{"formula": "In-Ga-O in the amorphous phase (In:Ga at. ratio 1:5)", "case": "Ga atom (bonded to 4 O at 1.80 to 1.87 Å), non-defective cell, melt-quench realization 2", "xc": "HSE06 on r2SCAN geometries", "remark": "such values missed their lab check; a learned potential made the glass", "⁷¹Ga C_Q [MHz]": 18.4}
{"formula": "reaction Ir(CH₂CHCH₂)₃* + H* → Ir(CH₂CHCH₂)₂* + CH₃CHCH₂* on the Ir(211) surface", "xc": "RPBE//rev-vdW-DF2", "remark": "a much lower path may exist; only an estimate, as no saddle converged", "activation barrier from reactants adsorbed at infinite separation [eV]": 1.85}
{"formula": "non-crystalline InGaZnO₄", "case": "O atom (bonded to 2 In and 1 Ga; 3.92 Å from the defect) at an O vacancy holding two H (charge +2; as one H on metal and a hydroxyl; the missing O was bonded to 2 In, 1 Ga and 1 Zn; nearest metals Ga at 2.0 Å, In at 2.2 Å, Zn at 2.5 Å, In at 2.5 Å and Zn at 3.2 Å)", "xc": "LAK on r2SCAN geometries", "remark": "such values missed their lab check; a learned potential made the glass", "¹⁷O quadrupole coupling C_Q (eQV_zz/h) [MHz]": 3.65}
{"formula": "gaseous GeCl(OEt)", "case": "name: chloro(ethoxo)germanium", "xc": "r2SCAN-D4//ωB97X-D3(BJ)", "remark": "not checked against measurements", "vertical IP [eV]": 9.86, "AIE [eV]": 9.30, "VEA [eV]": 0.55, "adiabatic electron affinity (AEA) [eV]": 0.89, "vertical detachment energy of the anion [eV]": 1.31}